Simulation summary

Task: estimate the HSE06 ΔSCF on r2SCAN geometries result for the point defect Bi$_\text{Y}$ in C-type Y$_2$O$_3$ (charge -2, on the Y site with 6 O at 2.25 to 2.33 Å, atom: Bi with 4 O at 2.25 to 2.71 Å, part of the defect) (remark: such values missed their lab check, which had only other elements; the frozen core may make Bi's shifts too large).
Answer: Bi 4f core-level binding energy shift relative to substitutional Bi on the Y site in charge state 0 -2.13 eV